V_O+S near the SiO2/Si0.5Ge0.5(001) interface, with the Si0.5Ge0.5 strained to Si (at a depth of 0.3 Å in the Si0.5Ge0.5 from interface 1) was studied in HISS (remark: one site in one model; shallow levels aren't counted), where its equilibrium defect charge state across the full band gap of Si0.5Ge0.5 equals 0.00 e.